Calculated properties

* Cu2IBr [P3m1]: r2SCAN+D4 effective mass of electrons 0.29 m0
* orthorhombic CuK2Sb [Cmcm]: r2SCAN+rVV10 effective mass of electrons 0.44 m0
* tetragonal Bi3Cl3O2S [P4mm]: r2SCAN+rVV10 effective mass of electrons 0.29 m0
* AsTeI [Pc]: r2SCAN+rVV10 effective mass of electrons 0.09 m0
* tetragonal Ba8HfO24Sn7 [I4/mmm]: r²SCAN effective mass of electrons 0.26 m0
* tetragonal CaRbSb [P4/nmm]: r²SCAN effective mass of electrons 0.55 m0
* orthorhombic HgS2Zn [Pmc2_1]: r2SCAN+rVV10 effective mass of electrons 0.13 m0
* tetragonal BaPb3S4 [I4/mmm]: r2SCAN+rVV10 effective mass of electrons 0.21 m0
* trigonal ORb2 [P-3m1]: r²SCAN effective mass of electrons 0.39 m0
* monoclinic I5In2La [P2_1/m]: r2SCAN+rVV10 effective mass of electrons 5.29 m0
* trigonal BMo2Se4Te [P3m1]: r2SCAN+D4 effective mass of electrons 0.80 m0
* YSBr [Pmmn]: r²SCAN effective mass of electrons 0.99 m0
* tetragonal ClIn3Mg2Sb4 [I-4m2]: r²SCAN effective mass of electrons 0.05 m0
* orthorhombic AgI [Cmcm]: r²SCAN effective mass of electrons 0.23 m0; vs lab value: AgI (phase not stated): electron mass 0.53 m_e (weighted average over directions)
* trigonal MgN2Zn2 [P-3m1]: r²SCAN effective mass of electrons 0.12 m0
* rhombohedral PbS2Sr [R-3m]: r²SCAN effective mass of electrons 0.33 m0
* tetragonal ILuO [P4/nmm]: r²SCAN effective mass of electrons 1.95 m0
* RbAu3Se2 [P-3m1], carriers: electrons: HSE06 with spin-orbit coupling where it matters effective mass of electrons 0.45 m0
* CsH [Pm-3m]: r2SCAN+rVV10 effective mass of electrons 0.54 m0
* Mg2GeO4 [Fd-3m]: r²SCAN effective mass of electrons 0.36 m0
* monoclinic I7LaMg2 [C2/m]: r2SCAN+rVV10 effective mass of electrons 1.65 m0
* tetragonal BaMn2P2 [I4/mmm]: r2SCAN+rVV10 effective mass of electrons 0.33 m0
* Mn2I3Br [P3m1]: r2SCAN+rVV10 effective mass of electrons 1.35 m0
* orthorhombic BrIPb [Pnma]: r2SCAN+rVV10 effective mass of electrons 0.68 m0